{"formula": "Sb4Te3", "sg": "R-3m", "case": "strained +3.6% in shear between [11-20] and [0001]", "xc": "SG4", "energy relative to the unstrained structure [meV per atom]": 6.138, "shear component of the stress tensor [GPa]": 1.794}
{"formula": "TiZrHfSe6", "sg": "P312", "case": "+1.5% (0001) biaxial strain, out-of-plane dimension fixed", "xc": "r2SCAN+D3(BJ)", "energy relative to the unstrained structure [meV per atom]": 4.646, "average in-plane stress (σ_xx + σ_yy)/2 (tensile > 0) [GPa]": 2.122}
{"formula": "Ca4Se3", "sg": "R-3m", "case": "biaxial ε_∥ = +1%, (11-20) plane", "xc": "PET-OMAD-S (machine-learned potential)", "energy relative to the unstrained structure [meV per atom]": 1.242, "average in-plane stress (σ_xx + σ_yy)/2 (tensile > 0) [GPa]": 0.732}
{"formula": "Au2Lu", "sg": "P6/mmm", "case": "uniaxially strained by +2.4% along [0001]", "xc": "r2SCAN+D4", "remark": "doubtful", "energy relative to the unstrained structure [meV per atom]": 4.246}
{"formula": "Al4In2N3As3", "sg": "P3m1", "case": "strained +1.5% in shear between [0001] and [1-100]", "xc": "PET-OMat-S (machine-learned potential)", "energy relative to the unstrained structure [meV per atom]": 0.361, "shear component of the stress tensor [GPa]": 0.382}
{"formula": "Ga2In2P3Sb", "sg": "Cm", "case": "biaxial ε_∥ = +3%, (010) plane", "xc": "MACE-MPA-0 (machine-learned potential)", "energy relative to the unstrained structure [meV per atom]": 14.62, "average in-plane stress (σ_xx + σ_yy)/2 (tensile > 0) [GPa]": 2.922}
{"formula": "Ruddlesden-Popper TiSr2O4", "case": "strained +1.5% in shear between [110] and [001]", "xc": "rigid-ion Morse (force field)", "energy relative to the unstrained structure [meV per atom]": 0.475, "shear component of the stress tensor [GPa]": 0.766}
{"formula": "ZrCdF6", "sg": "P-31c", "case": "-1.5% (0001) biaxial strain, out-of-plane dimension fixed", "xc": "PET-MAD-S 1.6 (machine-learned potential)", "energy relative to the unstrained structure [meV per atom]": 0.852, "average in-plane stress (σ_xx + σ_yy)/2 (tensile > 0) [GPa]": -0.642}
{"formula": "Co3FeSc2", "sg": "R-3m", "case": "biaxial ε_∥ = -1.6%, (0001) plane", "xc": "MACE-MPA-0 (machine-learned potential)", "energy relative to the unstrained structure [meV per atom]": 4.973, "average in-plane stress (σ_xx + σ_yy)/2 (tensile > 0) [GPa]": -3.723}
{"formula": "TiAl3-type Pt3V", "case": "+2.4% (001) biaxial strain, out-of-plane dimension fixed", "xc": "MEAM (force field)", "energy relative to the unstrained structure [meV per atom]": 30.97, "average in-plane stress (σ_xx + σ_yy)/2 (tensile > 0) [GPa]": 13.80}
{"formula": "PtLaSbO6", "sg": "P312", "case": "biaxial ε_∥ = -0.8%, (10-10) plane", "xc": "r²SCAN", "energy relative to the unstrained structure [meV per atom]": 1.244, "average in-plane stress (σ_xx + σ_yy)/2 (tensile > 0) [GPa]": -1.568}
{"formula": "GaV2S4", "sg": "I4_1/amd", "case": "uniaxially strained by +1% along [110]", "xc": "PET-OMat-S (machine-learned potential)", "energy relative to the unstrained structure [meV per atom]": 0.498, "axial stress under uniaxial loading (tensile positive) [GPa]": 0.875}
{"formula": "Cu4Ag3", "sg": "I4/mmm", "case": "biaxial ε_∥ = -1%, (001) plane", "xc": "PET-OMat-S (machine-learned potential)", "energy relative to the unstrained structure [meV per atom]": 0.384, "average in-plane stress (σ_xx + σ_yy)/2 (tensile > 0) [GPa]": -0.417}
{"formula": "AlPt7", "sg": "Fm-3m", "case": "+3% strain along the [111] axis, no transverse cell relaxation", "xc": "EAM (force field)", "energy relative to the unstrained structure [meV per atom]": 13.21, "axial stress under uniaxial loading (tensile positive) [GPa]": 8.537}
{"formula": "SnBaF6", "sg": "Fm-3m", "case": "biaxial ε_∥ = -0.8%, (111) plane", "xc": "r²SCAN", "energy relative to the unstrained structure [meV per atom]": 0.278, "average in-plane stress (σ_xx + σ_yy)/2 (tensile > 0) [GPa]": -0.158}
{"formula": "Cu3Rh", "sg": "I4/mmm", "case": "strained +1.2% in shear between [100] and [001]", "xc": "SevenNet-0 (machine-learned potential)", "energy relative to the unstrained structure [meV per atom]": 0.477, "shear component of the stress tensor [GPa]": 1.011}